DFT results

formula	space group	case	theory	RPA-corrected hafnium vacancy formation energy [eV]
ordered HfGa1.5Al0.5	Cmmm, no. 65	neutral Hf vacancy defect	r²SCAN with the RPA's correction	2.30